Formula  Space group  Functional  Average Na-site bond length (8 nearest neighbors) [Å]
NaCdClBr2  No. 11  DFT (r2SCAN)  3.122
Rb5NaC2O6F2  No. 6  DFT (r2SCAN)  2.796